Relaxed structures from a DFT study of Ba on Al's site in Ga3AlP4 (P-43m)

They can include metastable forms and reference structures, such as a clean host or a free molecule. Learned potentials proposed many of the starting structures, and made any amorphous part.

A periodic cell (Al11BaGa36P48, charge +2, atomic moments summing to 0.5 μB), relaxed in r2SCAN:
96
Lattice="5.4595 10.9189 5.4595 5.4595 5.4595 -10.9189 -5.4595 10.9189 -5.4595" pbc="T T T"
P 1.695 18.159 -14.622
Ga 2.807 16.341 -13.57
P 1.354 14.998 -12.309
P 3.967 23.132 -12.231
Al 0.142 10.973 -10.996
Ga 2.743 13.66 -10.931
Al 0.009 16.374 -10.934
Al 5.468 16.376 -10.901
Ga 2.718 19.105 -10.913
P 4.066 9.567 -9.584
P 6.787 12.288 -9.576
P -1.364 15.018 -9.56
P 4.088 15.02 -9.561
P 1.357 17.737 -9.562
P 4.093 20.474 -9.573
P 1.381 12.342 -9.532
Ga 0.116 8.157 -8.227
Ga 2.731 10.934 -8.202
Ga 8.101 10.903 -8.2
Ga -0.026 13.678 -8.169
Ga 5.444 13.655 -8.191
Ga 2.723 16.376 -8.203
Ga 8.154 16.452 -8.165
Ga 5.471 19.125 -8.213
Ga 2.746 21.842 -8.2
Ga 5.402 24.578 -8.228
Ga 5.346 8.28 -8.104
P -1.43 12.212 -6.856
P 4.13 17.714 -6.868
P 6.878 20.476 -6.885
P 4.073 6.8 -6.822
P 1.389 9.556 -6.833
P 6.793 9.583 -6.773
P 4.086 12.289 -6.831
P 6.828 15.006 -6.849
P 1.355 15.079 -6.755
P 1.389 20.467 -6.838
P 4.135 23.173 -6.831
Ba -4.543 10.664 -5.684
Ga 2.878 19.172 -5.564
Ga 2.734 8.181 -5.455
Al -0.003 10.9 -5.495
Ga 2.725 13.639 -5.465
Ga -2.639 13.77 -5.498
Al 5.483 16.36 -5.479
Ga 8.214 19.083 -5.516
Ga 2.773 24.53 -5.473
Al 0.137 5.373 -5.422
Al 5.426 10.949 -5.425
Ga 8.129 13.672 -5.395
Al -0.013 16.482 -5.412
P -1.438 9.525 -4.212
P 4.32 20.453 -4.234
P 1.39 6.829 -4.073
P 4.083 9.553 -4.093
P 1.347 12.273 -4.123
P 6.804 12.269 -4.069
P 4.129 14.972 -4.126
P 9.536 15.007 -4.12
P 6.877 17.708 -4.137
P -1.3 15.091 -4.048
P 1.67 17.999 -3.856
Ga 2.863 21.762 -3.036
Ga -0.05 8.172 -2.776
Ga 8.214 16.328 -2.756
Ga 2.752 5.458 -2.717
Ga 5.472 8.202 -2.747
Ga 2.713 10.913 -2.745
Ga 0.043 13.645 -2.732
Ga 5.467 13.626 -2.707
Ga 2.875 16.286 -2.68
Ga -0.472 19.116 -2.745
P 1.727 19.598 -2.268
P 1.358 4.096 -1.386
P -1.378 6.82 -1.387
P 1.293 9.568 -1.425
P 4.082 12.265 -1.374
P 1.396 15.014 -1.374
P 6.877 14.959 -1.37
P 4.321 17.607 -1.399
P 4.106 6.869 -1.349
P -1.318 12.309 -1.34
Ga 2.629 8.189 -0.068
Ga 2.855 18.811 -0.107
Al -0.012 5.455 -0.019
Al 5.467 10.903 -0.035
Ga 2.75 13.636 0
Al 0.008 16.358 -0.022
P 3.954 9.613 1.262
P 1.355 12.305 1.343
P 6.811 12.266 1.339
P 4.133 15.006 1.329
P 1.353 17.735 1.33
Ga 5.41 13.619 2.737
Ga 2.768 16.363 2.68
P 4.101 12.266 4.094

A periodic cell (Al11BaGa36P48, charge -1), relaxed in r2SCAN:
96
Lattice="5.4595 10.9189 5.4595 5.4595 5.4595 -10.9189 -5.4595 10.9189 -5.4595" pbc="T T T"
P 1.36 14.99 -12.285
P 4.098 23.196 -12.279
P 4.135 17.729 -12.242
Ba 5.336 5.906 -10.949
Al -0.033 10.951 -10.912
Ga 2.728 13.631 -10.918
Al -0.001 16.358 -10.922
Al 5.45 16.352 -10.925
Ga 2.733 19.1 -10.918
Al 5.458 21.829 -10.916
P 4.099 9.528 -9.553
P 1.367 12.273 -9.552
P -1.368 14.997 -9.551
P 4.094 14.991 -9.555
P 1.36 17.731 -9.56
P 6.765 17.72 -9.608
P 4.088 20.47 -9.55
Ga 8.115 16.345 -8.261
Ga 2.731 10.901 -8.188
Ga 0 13.626 -8.188
Ga 5.458 13.626 -8.184
Ga 2.737 16.367 -8.198
Ga -0.002 19.096 -8.19
Ga 5.463 19.098 -8.197
Ga 2.718 21.827 -8.179
Ga 8.18 21.832 -8.196
Ga 5.434 24.507 -8.151
Ga 5.494 8.257 -8.091
P 4.096 6.801 -6.835
P 1.365 9.537 -6.827
P -1.369 12.265 -6.823
P 4.088 12.268 -6.818
P 1.373 14.996 -6.843
P 6.824 14.984 -6.819
P 4.105 17.728 -6.83
P 1.36 20.458 -6.82
P 6.742 20.552 -6.835
P 4.053 23.185 -6.783
P 6.824 9.627 -6.739
Al -0.009 5.497 -5.487
Ga 2.728 8.162 -5.463
Al -0.004 10.9 -5.458
Ga 2.726 13.637 -5.459
Al 0.055 16.394 -5.486
Al 5.465 16.358 -5.462
Ga 2.755 19.108 -5.466
Ga 8.084 19.189 -5.482
Al 5.421 10.926 -5.403
Ga 8.143 13.577 -5.427
Ga -2.631 13.715 -5.431
P 1.365 6.812 -4.093
P -1.366 9.531 -4.098
P 4.068 9.528 -4.085
P 1.358 12.271 -4.096
P 6.766 12.254 -4.053
P 4.095 14.999 -4.095
P -1.281 15.086 -4.094
P 1.401 17.726 -4.137
P 6.841 17.715 -4.101
P 4.134 20.465 -4.122
P 9.398 14.807 -3.943
P -3.711 12.637 -3.719
Ga 0.035 19.058 -2.754
Ga 5.472 19.095 -2.751
Ga 2.73 5.443 -2.727
Ga 0 8.172 -2.731
Ga -2.667 10.893 -2.667
Ga 2.718 10.905 -2.719
Ga 0 13.641 -2.724
Ga 5.445 13.646 -2.698
Ga 8.16 16.302 -2.695
Ga -2.719 16.373 -2.719
Ga 2.734 16.37 -2.737
Ga 2.751 21.77 -2.742
P 1.48 20.319 -1.478
P 1.367 4.071 -1.36
P -1.364 6.807 -1.363
P 4.099 6.809 -1.368
P 1.361 9.531 -1.363
P 1.366 15.011 -1.367
P 4.123 17.736 -1.403
P 4.084 12.266 -1.349
P 6.781 15.005 -1.313
Al -0.001 5.437 0
Ga 2.733 8.168 0.002
Al 5.454 10.9 0.011
Ga 2.718 13.638 0.009
Ga 8.164 13.636 0.017
Ga 2.754 19.063 -0.025
P 4.082 15.089 1.29
P 1.362 6.803 1.363
P 4.097 9.525 1.369
P 6.818 12.258 1.383
P 1.361 17.738 1.363
Ga 5.442 13.726 2.632
P 3.597 12.753 3.594

A periodic cell (Al11BaGa36P48, charge -1), relaxed in r2SCAN with forces of up to 0.12 eV/Å left:
96
Lattice="5.4595 10.9189 5.4595 5.4595 5.4595 -10.9189 -5.4595 10.9189 -5.4595" pbc="T T T"
P 1.497 17.975 -14.814
Ga 2.75 16.442 -13.614
P 1.36 15.025 -12.301
Ga 2.724 13.658 -10.932
Al -0.003 16.381 -10.93
Ga 2.736 19.116 -10.923
P 4.084 9.563 -9.552
P 1.37 12.277 -9.581
P -1.37 15.016 -9.561
P 4.106 15.005 -9.569
P 1.368 17.743 -9.564
P 4.104 20.481 -9.562
Ga 2.725 10.921 -8.196
Ga -0.013 13.618 -8.222
Ga 5.47 13.648 -8.185
Ga 2.746 16.37 -8.21
Ga 0.002 19.103 -8.192
Ga 5.476 19.104 -8.213
Ga 2.735 21.834 -8.187
Ga 5.401 24.558 -8.16
Ga 2.683 5.458 -8.143
Ga 5.451 8.261 -8.122
P 1.381 14.961 -6.889
P 9.447 17.867 -6.9
P 6.853 20.491 -6.893
P 4.082 6.836 -6.817
P 1.358 9.558 -6.833
P 6.826 9.613 -6.772
P -1.388 12.285 -6.822
P 4.099 12.275 -6.83
P 6.842 15.009 -6.832
P 4.122 17.729 -6.849
P 1.38 20.458 -6.829
P 4.102 23.162 -6.792
Al 0.061 5.408 -5.451
Ga 2.715 8.187 -5.46
Al -0.009 10.918 -5.471
Ga 2.738 13.639 -5.47
Al 0.033 16.324 -5.547
Al 5.482 16.369 -5.467
Ga 2.774 19.094 -5.476
Ga 8.169 19.14 -5.479
Al 5.537 21.828 -5.535
Al 5.434 10.921 -5.427
Ga 8.15 13.62 -5.412
Ga -2.704 13.707 -5.414
Ga 2.743 24.535 -5.45
P 1.396 17.642 -4.224
P 4.227 20.465 -4.208
P 1.36 6.828 -4.093
P 4.074 9.541 -4.089
P -1.386 9.568 -4.105
P 1.362 12.283 -4.105
P 6.784 12.251 -4.072
P 4.114 14.995 -4.11
P -1.311 15.066 -4.099
P 6.834 17.748 -4.105
P 9.368 14.903 -3.934
Ga 0.023 18.991 -2.86
Ga 2.853 21.814 -2.862
Ga 2.76 16.373 -2.755
Ga 5.48 19.09 -2.755
Ga 2.721 5.46 -2.729
Ga -0.01 8.192 -2.735
Ga 2.729 10.921 -2.727
Ga 5.468 13.645 -2.714
Ga 0.008 13.657 -2.733
Ga -2.718 16.389 -2.72
P 2.04 19.801 -2.056
P 1.361 4.092 -1.372
P -1.364 6.825 -1.369
P 4.099 6.816 -1.374
P 1.369 9.546 -1.371
P 4.102 12.275 -1.358
P 1.384 15.022 -1.378
P 4.223 17.636 -1.388
P -1.354 17.766 -1.359
P -1.318 12.29 -1.331
P 6.831 14.973 -1.323
Ba 0.449 21.442 -0.273
Al -0.002 5.449 -0.003
Ga 2.738 8.182 0.003
Al 0.019 10.909 0
Al 5.477 10.904 0
Ga 2.738 13.651 -0.005
Al 0.014 16.386 -0.012
Ga 2.861 18.984 -0.039
P 1.359 12.282 1.33
P 4.097 15.046 1.328
P 1.354 17.78 1.349
P 1.365 6.819 1.36
P 4.099 9.559 1.367
P 6.819 12.277 1.378
Ga 2.723 10.967 2.723
Ga 5.411 13.672 2.714
Ga 2.745 16.397 2.691

A periodic cell (Al5BaGa18P24, charge -1), relaxed in r2SCAN with forces of up to 0.21 eV/Å left:
48
Lattice="-5.4595 -5.4595 5.4595 -5.4595 5.4595 5.4595 -5.4595 0 -10.9189" pbc="T T T"
Ba -5.658 0.29 -10.407
P -6.792 1.349 -6.936
Al -5.405 0.052 -5.565
Ga -8.176 2.714 -5.565
Ga -8.08 -2.649 -5.539
P -6.711 -1.279 -4.174
P -9.525 1.354 -4.148
P -9.032 -3.62 -3.691
Ga -2.757 0.009 -2.883
Ga -8.145 0.002 -2.802
Ga -10.854 -2.597 -2.682
Ga -10.901 2.617 -2.71
P -4.059 -1.341 -1.431
P -6.789 1.383 -1.449
P -9.538 4.087 -1.44
P -9.516 -1.25 -1.327
P -12.257 1.283 -1.328
Ga -8.132 -2.689 -0.069
Al -5.422 0.037 -0.098
Ga -8.18 2.711 -0.077
Al -10.902 0.013 0.065
P -9.539 -4.049 1.232
P -12.279 -1.394 1.323
P -6.781 -1.287 1.254
P -4.042 1.349 1.269
P -9.528 1.395 1.346
P -6.827 4.046 1.298
Ga -10.889 -2.731 2.649
Ga -5.441 -2.682 2.587
Ga -2.822 -0.059 2.749
Ga -8.157 0.007 2.67
Ga -5.408 2.707 2.659
Ga -10.894 2.759 2.687
Ga -13.53 0.001 2.758
P -6.986 -3.912 3.748
P -9.577 -1.323 4.017
P -6.796 1.352 4.034
P -4.069 4.031 4.011
P -4.168 -1.376 4.114
P -12.186 1.374 4.116
Ga -8.2 -2.693 5.314
Ga -8.242 2.637 5.37
Al -10.917 -0.035 5.458
Al -5.486 0.006 5.459
P -6.82 -1.385 6.776
P -9.571 1.291 6.783
P -7.211 3.629 7.156
Ga -8.187 -0.04 8.173

A periodic cell (Al11BaGa36P48, charge -1), relaxed in r2SCAN:
96
Lattice="5.4595 10.9189 5.4595 5.4595 5.4595 -10.9189 -5.4595 10.9189 -5.4595" pbc="T T T"
Ba 0.398 16.263 -15.819
P 1.892 18.339 -14.468
Ga 2.846 16.441 -13.513
P 4.071 12.293 -12.281
P 1.328 15.034 -12.306
P 4.075 23.205 -12.282
P 4.192 17.773 -12.162
Al 0.029 10.891 -10.905
Al 5.44 10.919 -10.914
Ga 2.706 13.664 -10.93
Al -0.024 16.387 -10.916
Ga 2.716 19.139 -10.903
Al 5.437 21.85 -10.91
Al 5.507 16.374 -10.843
P 4.066 9.561 -9.554
P 1.356 12.295 -9.557
P 6.806 12.28 -9.552
P -1.389 15.021 -9.551
P 4.08 15.011 -9.555
P 1.35 17.751 -9.558
P 6.786 23.245 -9.561
P 6.844 17.737 -9.506
P 4.082 20.491 -9.528
Ga 2.714 10.927 -8.186
Ga 8.179 10.913 -8.18
Ga -0.02 13.643 -8.196
Ga 5.441 13.642 -8.182
Ga 2.725 16.382 -8.197
Ga 5.457 19.109 -8.181
Ga 2.7 21.837 -8.161
Ga 8.15 21.86 -8.189
Ga 5.435 8.304 -8.092
Ga 8.22 16.397 -8.133
Ga 5.356 24.497 -8.116
P 1.364 15 -6.854
P 4.068 6.819 -6.834
P 1.343 9.562 -6.822
P -1.393 12.281 -6.835
P 4.073 12.284 -6.81
P 6.802 15.006 -6.824
P 4.091 17.74 -6.826
P 9.543 17.761 -6.811
P 1.342 20.462 -6.811
P 6.816 20.485 -6.83
P 6.79 9.656 -6.717
P 4.065 23.137 -6.731
Ga 2.693 8.176 -5.46
Al -0.026 10.929 -5.459
Ga 2.712 13.65 -5.455
Ga 8.071 13.559 -5.457
Ga -2.662 13.749 -5.47
Al 0.051 16.4 -5.502
Al 5.447 16.368 -5.451
Ga 2.745 19.116 -5.459
Ga 8.185 19.093 -5.494
Al -0.04 5.442 -5.388
Al 5.379 10.932 -5.378
P 1.333 6.836 -4.076
P 4.029 9.53 -4.071
P -1.413 9.574 -4.107
P 1.338 12.292 -4.09
P 4.082 15.005 -4.085
P -1.287 15.107 -4.108
P 1.398 17.712 -4.149
P 6.808 17.742 -4.097
P 4.153 20.457 -4.127
P 6.729 12.244 -4.036
P 9.168 14.723 -3.821
Ga -0.011 19.036 -2.809
Ga 2.764 21.812 -2.806
Ga 2.708 5.469 -2.722
Ga -0.039 8.207 -2.726
Ga 5.438 8.188 -2.727
Ga 2.693 10.923 -2.71
Ga -0.008 13.678 -2.721
Ga 5.433 13.656 -2.681
Ga 2.729 16.376 -2.725
Ga 8.07 16.356 -2.654
Ga 5.455 19.093 -2.725
P 1.523 20.276 -1.646
P 1.342 4.103 -1.37
P 4.085 6.825 -1.363
P 1.338 9.553 -1.352
P 4.137 17.693 -1.357
P 4.062 12.279 -1.34
P 1.359 15.03 -1.348
P 6.743 15.009 -1.264
Ga 2.744 19.067 -0.081
Ga 2.717 8.186 0.004
Al 5.44 10.911 0.015
Ga 8.155 13.638 0.028
Ga 2.708 13.651 0.028
P 4.071 9.549 1.369
P 6.792 12.283 1.382
P 4.049 15.026 1.397
Ga 5.401 13.636 2.756

A periodic cell (Al5BaGa18P24, charge +2, atomic moments summing to 0.5 μB), relaxed in r2SCAN with forces of up to 0.15 eV/Å left:
48
Lattice="-5.4595 -5.4595 5.4595 -5.4595 5.4595 5.4595 -5.4595 0 -10.9189" pbc="T T T"
Ga -8.221 0.049 -8.092
P -9.097 3.656 -7.135
P -6.745 1.323 -6.816
P -9.561 -1.351 -6.743
Al -5.465 -0.052 -5.448
Al -10.906 0.047 -5.427
Ga -8.199 -2.723 -5.349
Ga -8.036 2.629 -5.332
P -12.24 -1.36 -4.084
P -9.559 -4.089 -4.044
P -6.818 -1.344 -4.04
P -9.532 1.366 -4.049
P -12.492 3.842 -3.763
Ga -2.891 0.047 -2.825
Ga -10.861 -2.729 -2.701
Ga -5.47 -2.727 -2.704
Ga -8.176 0.008 -2.682
Ga -13.548 0.053 -2.726
Ga -10.814 2.687 -2.595
P -6.853 -4.031 -1.32
P -4.087 -1.353 -1.345
P -9.566 -1.319 -1.339
P -12.288 1.381 -1.276
P -6.829 1.4 -1.339
P -9.492 4.11 -1.307
Ga -8.226 -2.684 0.01
Al -5.485 0.002 -0.046
Al -10.903 0.006 0.052
Ga -8.173 2.733 0.058
P -9.658 -4.024 1.315
P -4.082 1.298 1.32
P -12.285 -1.317 1.417
P -6.875 -1.285 1.357
P -9.559 1.395 1.401
P -6.818 4.134 1.436
Ga -5.445 -2.574 2.705
Ga -5.453 2.615 2.654
Ga -10.948 -2.687 2.77
Ga -8.224 0.044 2.769
Ga -13.659 0.062 2.764
P -7.295 -3.587 3.747
P -9.647 -1.258 4.13
P -6.819 1.385 4.133
Ba -5.683 5.299 4.76
Al -10.996 0.073 5.501
Ga -8.247 2.687 5.49
Ga -8.32 -2.568 5.562
P -9.605 1.359 6.915

A periodic cell (Al5BaGa18P24, charge -1), relaxed in r2SCAN with forces of up to 0.11 eV/Å left:
48
Lattice="-5.4595 -5.4595 5.4595 -5.4595 5.4595 5.4595 -5.4595 0 -10.9189" pbc="T T T"
Ga -8.208 -0.101 -8.157
P -6.8 1.303 -6.869
P -9.409 3.907 -6.897
P -9.575 -1.403 -6.762
Al -5.45 -0.022 -5.527
Ga -8.127 2.655 -5.462
Ga -8.118 -2.714 -5.397
Al -10.911 -0.013 -5.443
P -4.153 1.359 -4.189
P -12.236 -1.393 -4.098
P -6.747 -1.333 -4.082
P -9.53 1.338 -4.084
P -9.33 -3.95 -3.875
P -12.403 3.837 -3.891
Ga -2.811 -0.017 -2.828
Ga -10.855 -2.71 -2.668
Ga -13.603 -0.081 -2.693
Ga -8.17 -0.016 -2.733
Ga -10.897 2.63 -2.655
P -6.804 1.384 -1.408
P -9.519 4.048 -1.355
P -6.805 -4.062 -1.303
P -4.044 -1.398 -1.345
P -9.549 -1.304 -1.311
P -12.273 1.302 -1.286
Al -5.421 0.038 -0.091
Ga -8.188 -2.693 0.013
Ga -8.165 2.7 0.013
Al -10.912 -0.004 0.077
P -6.788 -1.257 1.267
P -4.043 1.297 1.317
P -12.28 -1.386 1.385
P -9.532 1.366 1.399
P -6.806 4.046 1.398
Ga -5.45 -2.637 2.638
Ga -10.892 -2.719 2.712
Ga -8.167 -0.012 2.739
Ga -5.381 2.654 2.718
Ga -13.585 -0.012 2.801
Ga -10.895 2.723 2.755
P -7.441 -3.474 3.466
P -9.644 -1.263 4.11
P -6.805 1.346 4.105
Ba -5.817 -5.102 5.229
Ga -8.281 -2.619 5.459
Al -10.978 0.027 5.521
Ga -8.203 2.633 5.526
P -9.579 1.285 6.89

A periodic cell (Al5BaGa18P24, charge +2, net moment 1 μB), relaxed in HSE06:
48
Lattice="-5.4595 -5.4595 5.4595 -5.4595 5.4595 5.4595 -5.4595 0 -10.9189" pbc="T T T"
Ga -8.061 -0.091 -8.204
P -6.662 1.242 -6.861
Ga -8.099 -2.598 -5.511
Ga -8.101 2.457 -5.546
Al -5.349 -0.008 -5.415
P -6.783 -1.29 -4.063
P -9.578 1.379 -4.088
P -9.188 -3.665 -3.691
Ga -11.05 2.701 -2.76
Ga -8.209 0.025 -2.711
Ga -2.808 0.105 -2.662
Ga -5.551 2.744 -2.749
Ga -10.954 -2.592 -2.628
Ga -5.492 -2.649 -2.634
P -12.385 1.267 -1.38
P -9.631 4.044 -1.397
P -6.834 -4.062 -1.294
P -9.569 -1.26 -1.28
P -6.87 1.413 -1.334
P -4.139 -1.256 -1.24
Ba -15.471 -0.191 -0.225
Ga -8.201 -2.666 0.037
Ga -8.314 2.706 -0.01
Al -10.98 0.05 0.06
Al -5.56 0.1 0.084
P -12.402 -1.38 1.279
P -7.04 4.167 1.318
P -9.578 -4.018 1.386
P -6.856 -1.293 1.426
P -9.648 1.413 1.433
P -3.867 1.638 1.634
Ga -5.549 -2.712 2.777
Ga -13.609 -0.052 2.841
Ga -8.33 -0.024 2.751
Ga -5.995 2.749 2.76
P -3.788 3.228 3.233
P -4.074 -1.343 4.044
P -6.85 -4.09 4.118
P -9.67 -1.374 4.109
P -7.009 1.29 4.178
Ga -8.141 -2.666 5.355
Al -5.378 0.055 5.38
Al -10.978 -0.015 5.503
Ga -8.308 2.734 5.552
P -6.681 -1.366 6.673
P -6.844 4.041 6.755
P -9.665 1.338 6.874
Ga -8.109 -0.068 7.907

A periodic cell (Al5BaGa18P24, charge +1), relaxed in HSE06:
48
Lattice="-5.4595 -5.4595 5.4595 -5.4595 5.4595 5.4595 -5.4595 0 -10.9189" pbc="T T T"
Ga -8.24 -0.004 -8.04
P -6.767 1.357 -6.834
P -9.527 4.055 -6.788
P -9.57 -1.393 -6.729
Al -5.455 -0.031 -5.492
Ga -8.156 2.722 -5.483
Ga -8.151 -2.766 -5.38
Al -10.933 0.005 -5.416
P -9.525 -4.103 -4.091
P -12.257 -1.374 -4.073
P -6.766 -1.363 -4.077
P -9.5 1.331 -4.108
P -12.596 3.598 -3.614
Ga -2.797 -0.015 -2.901
Ga -10.823 -2.738 -2.736
Ga -13.637 -0.073 -2.659
Ga -8.145 -0.014 -2.734
Ga -10.759 2.582 -2.588
P -6.813 -4.058 -1.377
P -9.54 -1.323 -1.362
P -6.789 1.373 -1.384
P -4.008 -1.352 -1.348
P -12.28 1.304 -1.294
P -9.49 4.099 -1.344
Al -5.416 0.032 -0.057
Ga -8.174 -2.695 -0.043
Al -10.895 -0.027 0.05
Ba -0.925 0.02 -0.019
Ga -8.145 2.715 0.003
P -9.591 -4.053 1.278
P -6.802 -1.295 1.291
P -4.012 1.32 1.319
P -12.282 -1.372 1.37
P -9.523 1.374 1.361
P -6.768 4.062 1.37
Ga -5.338 -2.605 2.606
Ga -10.923 -2.714 2.709
Ga -13.636 0.031 2.706
Ga -8.156 0.029 2.711
Ga -10.867 2.729 2.732
Ga -5.334 2.723 2.734
P -7.204 -3.585 3.581
P -9.607 -1.273 4.056
P -6.759 1.357 4.072
Al -10.982 0.023 5.448
Ga -8.231 2.563 5.449
Ga -8.277 -2.556 5.464
P -9.57 1.27 6.854

A periodic cell (Al5BaGa18P24, charge +1), relaxed in HSE06 with forces of up to 0.14 eV/Å left:
48
Lattice="-5.4595 -5.4595 5.4595 -5.4595 5.4595 5.4595 -5.4595 0 -10.9189" pbc="T T T"
Ga -8.255 -0.001 -8.038
P -6.774 1.357 -6.845
P -9.511 4.051 -6.801
P -9.578 -1.39 -6.724
Al -5.455 -0.029 -5.505
Ga -8.153 2.719 -5.483
Ga -8.153 -2.764 -5.38
Al -10.929 0.01 -5.407
P -9.518 -4.097 -4.079
P -12.257 -1.375 -4.074
P -6.764 -1.359 -4.088
P -9.488 1.332 -4.098
P -12.622 3.568 -3.58
Ga -2.808 -0.014 -2.906
Ga -10.823 -2.735 -2.733
Ga -13.63 -0.068 -2.666
Ga -8.141 -0.024 -2.728
Ga -10.755 2.569 -2.577
P -6.807 -4.062 -1.373
P -4.011 -1.361 -1.356
P -9.543 -1.323 -1.353
P -6.79 1.38 -1.395
P -12.278 1.302 -1.286
P -9.484 4.094 -1.348
Al -5.418 0.034 -0.071
Ga -8.169 -2.694 -0.045
Ba -0.845 0.026 -0.009
Ga -8.147 2.71 0.003
Al -10.897 -0.028 0.059
P -9.594 -4.053 1.266
P -6.796 -1.289 1.284
P -4.022 1.323 1.317
P -12.285 -1.375 1.373
P -9.522 1.373 1.367
P -6.779 4.059 1.374
Ga -5.336 -2.596 2.599
Ga -10.917 -2.714 2.703
Ga -13.631 0.033 2.71
Ga -8.153 0.026 2.711
Ga -10.876 2.728 2.726
Ga -5.338 2.725 2.735
P -7.23 -3.561 3.558
P -9.612 -1.27 4.055
P -6.76 1.356 4.076
Ga -8.236 2.56 5.449
Ga -8.284 -2.551 5.468
Al -10.986 0.018 5.454
P -9.577 1.267 6.854

A periodic cell (Al5BaGa18P24, net moment 1 μB), relaxed in HSE06:
48
Lattice="-5.4595 -5.4595 5.4595 -5.4595 5.4595 5.4595 -5.4595 0 -10.9189" pbc="T T T"
Ga -8.255 -0.025 -8.069
P -6.778 1.344 -6.858
P -9.489 4.024 -6.826
P -9.588 -1.384 -6.731
Al -5.452 -0.02 -5.511
Ga -8.148 2.703 -5.486
Ga -8.134 -2.743 -5.407
Al -10.938 0.002 -5.415
P -12.26 -1.378 -4.076
P -6.757 -1.35 -4.088
P -9.511 1.338 -4.103
P -9.46 -4.053 -4.046
P -12.646 3.593 -3.616
Ga -2.795 -0.004 -2.877
Ga -10.827 -2.725 -2.724
Ga -13.624 -0.057 -2.673
Ga -8.152 -0.014 -2.739
Ga -10.812 2.593 -2.608
P -6.805 -4.059 -1.359
P -4.02 -1.36 -1.358
P -6.795 1.381 -1.4
P -9.501 4.086 -1.358
P -9.537 -1.32 -1.345
P -12.258 1.287 -1.277
Al -5.42 0.041 -0.076
Ga -8.165 -2.691 -0.023
Ba -0.768 0.053 0.003
Ga -8.159 2.709 0
Al -10.9 -0.036 0.069
P -9.593 -4.068 1.268
P -6.78 -1.277 1.277
P -4.027 1.323 1.312
P -12.282 -1.388 1.379
P -9.524 1.364 1.372
P -6.792 4.054 1.373
Ga -5.372 -2.618 2.619
Ga -10.903 -2.72 2.708
Ga -13.617 0.025 2.729
Ga -8.149 0.012 2.717
Ga -10.872 2.731 2.732
Ga -5.35 2.711 2.724
P -7.249 -3.576 3.57
P -9.617 -1.27 4.071
P -6.773 1.36 4.081
Ga -8.272 -2.578 5.451
Al -10.986 0.015 5.467
Ga -8.239 2.583 5.465
P -9.586 1.268 6.854

A periodic cell (Al5BaGa18P24, charge -1), relaxed in HSE06:
48
Lattice="-5.4595 -5.4595 5.4595 -5.4595 5.4595 5.4595 -5.4595 0 -10.9189" pbc="T T T"
P -6.818 1.291 -6.909
Ga -8.094 -2.631 -5.47
Al -5.412 0.038 -5.535
Ga -8.189 2.647 -5.533
Ba -10.681 -5.032 -5.154
P -6.727 -1.266 -4.126
P -9.574 1.339 -4.112
P -8.916 -3.469 -3.46
Ga -8.202 -0.015 -2.756
Ga -2.797 -0.028 -2.816
Ga -5.481 2.721 -2.769
Ga -5.49 -2.722 -2.72
Ga -10.989 2.635 -2.712
Ga -10.923 -2.629 -2.635
P -4.101 -1.386 -1.384
P -6.841 1.364 -1.409
P -9.58 4.047 -1.402
P -9.58 -1.256 -1.278
P -12.328 1.284 -1.317
Al -5.462 0.009 -0.078
Ga -8.188 -2.704 -0.027
Ga -8.213 2.699 -0.027
Al -10.949 0.034 0.09
P -9.573 -4.07 1.293
P -12.328 -1.401 1.336
P -6.828 -1.301 1.288
P -4.093 1.307 1.294
P -6.854 4.038 1.347
P -9.57 1.385 1.398
Ga -5.517 -2.707 2.642
Ga -2.791 -0.104 2.701
Ga -8.205 -0.019 2.719
Ga -5.464 2.646 2.67
Ga -13.57 -0.033 2.815
P -7.053 -3.942 3.836
P -4.037 3.911 3.966
P -4.157 -1.406 4.107
P -9.632 -1.331 4.071
P -6.842 1.329 4.076
P -12.225 1.347 4.178
Ga -8.261 -2.715 5.379
Al -5.477 -0.017 5.447
Ga -8.252 2.642 5.448
Al -10.93 -0.026 5.521
P -6.813 -1.411 6.765
P -9.576 1.297 6.859
P -6.981 3.874 6.913
Ga -8.187 -0.105 8.172

A periodic cell (Al5BaGa18P24, net moment 1 μB), relaxed in HSE06 with forces of up to 0.16 eV/Å left:
48
Lattice="-5.4595 -5.4595 5.4595 -5.4595 5.4595 5.4595 -5.4595 0 -10.9189" pbc="T T T"
P -6.84 1.292 -6.866
Ga -8.056 -2.665 -5.452
Al -5.441 0.005 -5.522
Ga -8.202 2.673 -5.502
Ba -10.921 -4.735 -5.425
P -4.136 1.365 -4.174
P -6.74 -1.307 -4.079
P -9.56 1.333 -4.102
P -9.056 -3.699 -3.584
Ga -2.833 -0.1 -2.846
Ga -5.463 2.714 -2.757
Ga -13.642 -0.12 -2.709
Ga -8.191 -0.002 -2.744
Ga -10.956 2.659 -2.725
Ga -10.925 -2.661 -2.595
P -6.824 1.365 -1.399
P -9.567 4.03 -1.364
P -6.783 -4.09 -1.287
P -4.086 -1.407 -1.348
P -9.549 -1.289 -1.293
P -12.291 1.29 -1.332
Al -5.451 0.014 -0.07
Ga -8.188 -2.717 0.004
Ga -8.19 2.689 -0.003
Al -10.93 0.013 0.076
P -12.297 -1.411 1.348
P -6.825 -1.294 1.297
P -4.091 1.295 1.337
P -9.552 1.365 1.396
P -6.819 4.032 1.359
Ga -5.461 -2.678 2.604
Ga -2.747 -0.125 2.707
Ga -8.187 -0.007 2.74
Ga -5.431 2.667 2.725
Ga -13.543 -0.105 2.849
Ga -10.913 2.715 2.755
P -7.283 -3.742 3.62
P -4.131 -1.427 4.131
P -9.636 -1.309 4.079
P -6.821 1.33 4.098
P -4.076 3.984 4.06
Ga -8.319 -2.676 5.44
Al -10.941 -0.001 5.519
Al -5.463 -0.023 5.461
Ga -8.187 2.664 5.491
P -6.795 -1.43 6.787
P -9.544 1.291 6.859
P -6.862 3.963 6.863
